perovskite CsCaH3 (Pm-3m): theory against experiment

### Lattice constant a
| source | value | notes |
|---|---|---|
| DFT (r2SCAN) | 4.608 Å | calculated |
| hybrid DFT (HSE06) | 4.613 Å | calculated |
| experiment | 4.617 Å | cubic perovskite, 298 K, XRD |